Calculated properties

LDA gives the (100) surface of rutile GeO2 (P42/mnm) (6.7 Å film) an E_surf of 1.33 J/m2. SevenNet-0 (machine-learned potential) gives the (11-20) face of Ga3PAsSb (P3m1) (6.1 Å film) an E_surf of 0.48 J/m2. r²SCAN predicts that the (001) face of CoAl2 (I4/mmm) (12.4 Å film) has an E_surf of 1.82 J/m2. GGA-PBEsol predicts that the (001) face of ZnSn2O5 (Cmcm) (15.4 Å film) has an E_surf of 1.71 J/m2. GGA-PBE gives the (110) surface of rock-salt ScS (Fm-3m) (7.3 Å film) (remark: doubtful: it includes the strain energy of another functional's geometry) an E_surf of 0.95 J/m2. PET-OMat-S (machine-learned potential) predicts that the (100) surface of Ni3Sn (Pmmn) (6.3 Å film) has an E_surf of 1.39 J/m2. optB86b-vdW predicts that the (110) surface of Ti2TaAl3 (Pmmm) (6.9 Å film) (remark: doubtful: it includes the strain energy of another functional's geometry) has an E_surf of 2.01 J/m2. SevenNet-l3i5 (machine-learned potential) predicts that the (11-20) surface of PtNiAl3 (P3m1) (6.2 Å film) has an E_surf of 1.39 J/m2.